First-principles data

At the PBEsol level, a (0 0 1)-oriented orthorhombic ThCrS3 surface in Pnma (8.8 Å slab) (remark: not the ground state) shows a surface energy of 0.81 J/m2.

According to LDA, a (0 1 0)-oriented monoclinic Y6Bi5Te surface in C2/m (13.2 Å slab) (remark: doubtful: it includes the strain energy of another functional's geometry) has a surface energy of 1.23 J/m2.